Computed values

formula  symmetry  functional  ΔH_mix relative to Pb₅SnS₆ (P2/m) and Pb₅SnSe₆ (P2/m) [meV per atom]
monoclinic Pb₅SnSe₅S  Pm  HSE06 hybrid DFT  3.498
monoclinic Pb₅SnSeS₅  Pm  DFT (PBEsol)  2.228